With r²SCAN+rVV10, we obtain for KAg2TaSe4 (Ama2) a cell volume per atom of 29 Å3/atom. Calculations on the (012) triclinic Lu7Y8WO20(O2)6 surface (P1, triclinic) with r²SCAN yield a surface energy of 0.9 J/m2. With r²SCAN+rVV10, harmonic, we obtain for monoclinic Ga2GeBr8 (C2/m, monoclinic) a softest optical mode frequency at the Γ point (r2SCAN, negative for an unstable mode) of 33 1/cm, a largest vibrational wavenumber at the Brillouin-zone centre (r2SCAN, LO shift omitted) of 300 1/cm, a lowest wavenumber of the cell-doubling phonons calculated with r2SCAN (negative if imaginary) of 12 1/cm, a r2SCAN most negative phonon frequency (0 if no imaginary modes) of 0 1/cm, a highest r2SCAN phonon frequency of 316 1/cm and an average phonon frequency (r2SCAN) of 118 1/cm. With r²SCAN, we obtain for the (100) antiperovskite Ti3InN surface (remark: on the Ti2N side of (100), next to In and Ti) a dissociative chemisorption energy of N2 with fragments on neighbouring sites at the r²SCAN level of -2.77 eV. Calculations on tetragonal Ba16Zr7RuO32 (P4/mmm, tetragonal) with r²SCAN0 yield a calculated VBM–CBM gap of 3.5 eV. With r²SCAN, we obtain for the (01-11) trigonal SrMg7Zn4O12 surface (P3m1, trigonal) a surface energy of 0.7 J/m2. Calculations on beta-Ag2Te with r²SCAN yield a ΔE_f of -0.1 eV/atom. Measurements on it find a formation enthalpy of -36 kJ/mol (298.15 K). Calculations on V_{S}^{0} in orthorhombic Sc4AuS2 (Cmcm, orthorhombic) (S-rich regime) with r²SCAN yield a ΔE_f of 4.7 eV.